{"compound": "MnP₂F₁₂", "space_group": "I4̄2d", "method": "PBE+U", "magnetic moment [μB/atom]": 0.33}
{"compound": "scheelite-type potassium pertechnetate", "system": "under 9 GPa pressure", "method": "DFT-PBE", "calculated minimum direct band gap [eV]": 3.170}
{"compound": "CdI2", "system": "sheet, +1.5% biaxial strain in its plane", "method": "PET-OMat-S (machine-learned potential)", "remark": "without LO-TO splitting", "maximum zone-center phonon frequency (no LO-TO splitting) [cm^-1]": 132}
{"compound": "CdGeS₂", "space_group": "I4/mcm", "method": "optB88-vdW", "electronic density of states at the Fermi level N(EF) [states/eV per atom]": 0.394}
{"compound": "Cs₂Se₃", "space_group": "Cmc2₁", "method": "HSE06@PBE", "calculated energy band gap [eV]": 1.47}
{"compound": "zinc-blende hafnium carbide", "method": "DFT-PBEsol", "calculated energy band gap [eV]": 0.21}
{"compound": "HfZr₂SiO₈", "space_group": "Pmm2", "method": "HSEsol", "calculated minimum direct band gap [eV]": 3.024}
{"compound": "W2S3Se", "space_group": "Pmm2", "method": "PET-OMAD-S+D3(BJ) (machine-learned potential)", "formation energy per atom [eV/atom]": -0.91}
{"compound": "1T-Li₂MnO₂", "system": "under uniaxial strain of +0.5% in the [0001] direction", "method": "SevenNet-l3i5 (machine-learned potential)", "remark": "without LO-TO splitting", "maximum zone-center phonon frequency (no LO-TO splitting) [cm^-1]": 540}
{"compound": "CSiO4", "space_group": "P-3m1", "method": "DFT-PBE", "remark": "doubtful", "electron effective mass m* [m0]": 0.42}
{"compound": "ordered Ga₀.₇₅Al₀.₂₅As", "space_group": "Cm", "system": "under uniaxial strain of +4.5% in the [001] direction", "method": "DFT-PBEsol", "a [angstrom]": 13.38, "lattice parameter b [angstrom]": 7.960, "lattice parameter c [angstrom]": 10.02, "volumetric mass density [g/cm^3]": 4.743, "mean nearest-neighbor separation [angstrom]": 2.464, "minimum distance from Ga to its nearest neighbors [angstrom]": 2.462}
{"compound": "Tl2As2TiS6", "space_group": "P-3", "method": "optB88-vdW", "remark": "doubtful", "electron effective mass m* [m0]": 0.94}
{"compound": "EuNi₂As₂", "space_group": "I4/mmm", "method": "SevenNet-0 (machine-learned potential)", "formation energy per atom [eV/atom]": -0.74}
{"compound": "MnTiO₂Br₂", "space_group": "Pmm2", "method": "rev-vdW-DF2", "a [angstrom]": 3.443, "lattice parameter b [angstrom]": 3.786, "lattice parameter c [angstrom]": 8.586, "volumetric mass density [g/cm^3]": 4.372, "mean nearest-neighbor separation [angstrom]": 2.175, "minimum distance from O to its nearest neighbors [angstrom]": 1.919}
{"compound": "InGaAsP", "space_group": "Pmm2", "method": "DFT (LDA)", "remark": "doubtful: it includes the strain energy of another functional's geometry", "formation energy per atom [eV/atom]": -0.23}
{"compound": "Ni₂CuAg", "space_group": "F4̄3m", "system": "using the Ni₂CuSn cell parameters", "method": "DFT-r2SCAN", "electronic density of states near the Fermi level (within about 0.2 eV) [states/eV per atom]": 1.065, "average band velocity magnitude at EF [10⁵ m/s]": 2.231, "spin polarization near the Fermi level [%]": -68.37, "maximum local spin moment [Bohr magnetons]": 0.552}